Calculated properties

Within r2SCAN+D3(BJ), simple cubic P (under 2.5 GPa pressure) is found to have a lattice parameter along the a axis of 2.401 Å, a ρ of 3.714 g/cm3, a mean NN distance of 2.401 Å, a minimum distance from P to its nearest neighbors of 2.401 Å, a maximum distance from P to its first-shell neighbors of 2.401 Å and a volume strain εV of -1.857 %. In the lab, P (phase not stated) at ambient pressure shows a density of 1.82 g/cm³ (300 K).
Ti2SnS4Te2 (Cm) was studied in r2SCAN+rVV10, where its lattice parameter along the a axis equals 14.86 Å, its length of lattice vector b equals 3.565 Å, its c-axis length equals 8.888 Å, its ρ equals 4.465 g/cm3, its mean NN distance equals 2.509 Å and its lattice parameter β (conventional cell) equals 109.1 degrees.
AlIn2N2P (P3m1) was studied in r²SCAN, where its lattice parameter along the a axis equals 3.559 Å, its c-axis length equals 9.083 Å, its ρ equals 5.258 g/cm3, its mean NN distance equals 2.103 Å, its minimum distance from Al to its nearest neighbors equals 1.860 Å and its maximum distance from Al to its first-shell neighbors equals 2.114 Å.
BaCu2P2 (P4/nmm) (-1.5% equibiaxial strain in (001)) was studied in r²SCAN, where its lattice parameter along the a axis equals 4.235 Å, its c-axis length equals 10.04 Å, its ρ equals 6.021 g/cm3, its mean NN distance equals 2.586 Å, its minimum distance from Cu to its nearest neighbors equals 2.384 Å and its maximum distance from Cu to its first-shell neighbors equals 2.671 Å.
Within r²SCAN, ZnAl2O4 (Cmcm) is found to have a lattice parameter along the a axis of 2.778 Å, a length of lattice vector b of 9.187 Å, a c-axis length of 9.478 Å, a ρ of 5.033 g/cm3 and a mean NN distance of 1.906 Å. Experimentally, ZnAl2O4 (spinel, Fd-3m) has a density of 4.58 g/cm³ (specific gravity).
Np2Pt2In (P4/mbm) was studied in PBEsol (remark: not the ground state), where its lattice parameter along the a axis equals 7.630 Å, its c-axis length equals 3.653 Å, its ρ equals 15.29 g/cm3 and its mean NN distance equals 2.845 Å.
SiC (P-4m2) was studied in r²SCAN, where its lattice parameter along the a axis equals 2.926 Å, its c-axis length equals 9.887 Å, its ρ equals 3.146 g/cm3, its mean NN distance equals 1.800 Å, its minimum distance from C to its nearest neighbors equals 1.708 Å and its maximum distance from C to its first-shell neighbors equals 1.863 Å. Experiment gives SiC (phase not stated) a density of 3.22 g/cm³ (whisker).
MoNbGe2 (P-6m2) (at 5 GPa) was studied in PBEsol, where its lattice parameter along the a axis equals 3.823 Å, its c-axis length equals 5.258 Å, its ρ equals 8.337 g/cm3, its mean NN distance equals 2.548 Å and its average distance from the Mo site to its 6 nearest neighbors equals 2.543 Å.
Within r²SCAN, ordered Ag2GeS2Te0.5Se0.5 (Cm) (+2% equibiaxial strain in (001)) is found to have a lattice parameter along the a axis of 7.320 Å, a length of lattice vector b of 12.20 Å, a c-axis length of 6.677 Å, a ρ of 5.077 g/cm3, a mean NN distance of 2.376 Å and a minimum distance from Ag to its nearest neighbors of 2.529 Å.
Within r²SCAN, NaBaCdSb (F-43m) is found to have a lattice parameter along the a axis of 8.073 Å, a ρ of 4.979 g/cm3 and a mean NN distance of 3.496 Å.
C6Cl3F3 (C2/c) was studied in r2SCAN+D3(BJ) (remark: doubtful), where its lattice parameter along the a axis equals 9.413 Å and its c-axis length equals 6.877 Å.
Within PBEsol, Ti2NbTe4 (C2/m) (+0.75% equibiaxial strain in (001)) is found to have a lattice parameter along the a axis of 14.38 Å, a length of lattice vector b of 3.685 Å, a c-axis length of 6.945 Å, a ρ of 7.139 g/cm3, a mean NN distance of 2.744 Å and a minimum distance from Nb to its nearest neighbors of 2.756 Å.
Within PBEsol, FeMnPt3Ni (P4mm) (under 2 GPa pressure) (remark: not the ground state) is found to have a lattice parameter along the a axis of 2.701 Å, a c-axis length of 10.90 Å, a ρ of 15.76 g/cm3, a mean NN distance of 2.626 Å, a minimum distance from Fe to its nearest neighbors of 2.625 Å and a maximum distance from Fe to its first-shell neighbors of 2.701 Å.
Within HSE06, Cs3Rb2CuBiSb (R3m) (under 2 GPa pressure) is found to have a lattice parameter along the a axis of 6.177 Å, a c-axis length of 28.50 Å, a ρ of 5.099 g/cm3, a mean NN distance of 3.238 Å, a minimum distance from Bi to its nearest neighbors of 2.562 Å and a maximum distance from Bi to its first-shell neighbors of 2.562 Å.
GaAlSb2 (P-4m2) (P-4m2 order with 22% unlike pairs) was studied in HSE06, where its lattice parameter along the a axis equals 4.351 Å, its c-axis length equals 18.46 Å, its ρ equals 4.848 g/cm3 and its mean NN distance equals 2.664 Å.
Within rev-vdW-DF2, Hf2Pt2Se5Te3 (Pm) is found to have a lattice parameter along the a axis of 6.235 Å, a length of lattice vector b of 3.806 Å, a c-axis length of 12.51 Å, a ρ of 8.548 g/cm3, a mean NN distance of 2.610 Å and a lattice parameter β (conventional cell) of 93.91 degrees.
ScPt2Ga7 (I4/mmm) (-1.2% equibiaxial strain in (110)) was studied in r²SCAN, where its lattice parameter along the a axis equals 4.214 Å, its c-axis length equals 19.31 Å, its ρ equals 8.947 g/cm3, its mean NN distance equals 2.596 Å, its minimum distance from Pt to its nearest neighbors equals 2.504 Å and its maximum distance from Pt to its first-shell neighbors equals 2.603 Å.
Ag2CuIn4 (C2/m) (under 1 GPa pressure) was studied in r²SCAN, where its lattice parameter along the a axis equals 12.44 Å, its length of lattice vector b equals 4.341 Å, its c-axis length equals 5.735 Å, its ρ equals 8.397 g/cm3, its mean NN distance equals 2.675 Å and its minimum distance from Cu to its nearest neighbors equals 2.637 Å.
CsFeI3 (P6_3/mmc) (NM calculation) was studied in HSE06, where its lattice parameter along the a axis equals 8.123 Å, its c-axis length equals 6.706 Å, its ρ equals 4.936 g/cm3 and its mean NN distance equals 2.970 Å.
HfMnC (P-62m) was studied in r²SCAN, where its lattice parameter along the a axis equals 6.108 Å, its c-axis length equals 3.081 Å, its ρ equals 12.28 g/cm3, its mean NN distance equals 2.276 Å, its minimum distance from Mn to its nearest neighbors equals 2.125 Å and its maximum distance from Mn to its first-shell neighbors equals 2.659 Å.
Within r²SCAN, Ta3NbO10 (P1) is found to have a lattice parameter along the a axis of 4.877 Å, a length of lattice vector b of 5.547 Å, a c-axis length of 6.862 Å, a ρ of 7.841 g/cm3, a mean NN distance of 1.887 Å and a minimum distance from O to its nearest neighbors of 1.810 Å.
Within HSE06, K2CdSnI6 (R3) (+2% equibiaxial strain in (0001)) is found to have a lattice parameter along the a axis of 8.573 Å, a c-axis length of 20.65 Å, a ρ of 4.058 g/cm3, a mean NN distance of 3.153 Å, a minimum distance from Cd to its nearest neighbors of 2.964 Å and a maximum distance from Cd to its first-shell neighbors of 3.125 Å.
CuInI4 (C2/m) (at 4 GPa) was studied in r2SCAN+D3(BJ), where its lattice parameter along the a axis equals 12.97 Å, its length of lattice vector b equals 4.008 Å, its c-axis length equals 6.886 Å, its ρ equals 6.469 g/cm3, its mean NN distance equals 2.803 Å and its minimum distance from Cu to its nearest neighbors equals 2.793 Å.
Within r²SCAN, TiSi3NbC5 (P3m1) (-0.5% [0001] uniaxial strain) is found to have a lattice parameter along the a axis of 3.187 Å, a c-axis length of 13.24 Å, a ρ of 4.064 g/cm3, a mean NN distance of 1.927 Å, a minimum distance from Nb to its nearest neighbors of 2.017 Å and a maximum distance from Nb to its first-shell neighbors of 2.165 Å.